an adlayer of N(CH3)2 on Si-terminated tetragonal WSi2(112), 1.24 nm² cell | optB88-vdW//rev-vdW-DF2 (remark: not checked against measurements; the surface itself rearranges) | E_f/adsorbate (mean) at 5.6 per nm², gas references CH₄, NH₃ and H₂ 0.95 eV | E_f/adsorbate (mean) at 6.4 per nm², gas references CH₄, NH₃ and H₂ 1.24 eV
an adlayer of OH on Ni/Si-terminated NiSi(010) (axes b < a < c), 1.16 nm² cell | RPBE//rev-vdW-DF2 (remark: not checked against measurements; the surface itself rearranges; lies above a mixture of thinner and denser layers in rev-vdW-DF2) | average formation energy per adsorbate at a coverage of 9.5 nm⁻², relative to gas-phase H₂O and H₂ -0.63 eV
atomic nitrogen adsorbed as a layer on Al-terminated Al₃Ti(110), cell cross-section 1.4 nm^2 | r2SCAN+rVV10//rev-vdW-DF2 (remark: not checked against measurements; the surface itself rearranges; lies above a mixture of thinner and denser layers in rev-vdW-DF2; may be far too high, as forms that rebuild the surface were set aside) | average formation energy per adsorbed species at 10.7 per square nanometre, relative to N₂ in the gas phase -1.64 eV | average formation energy per adsorbed species at 13.6 per square nanometre, relative to N₂ in the gas phase -1.63 eV
SiH adlayer on Si-terminated Mo₃Si(110), cell cross-section 1.35 nm^2 | r2SCAN+rVV10//rev-vdW-DF2 (remark: not checked against measurements) | average formation energy per adsorbate at a coverage of 14.0 nm⁻², relative to gas-phase SiH₄ and H₂ -0.22 eV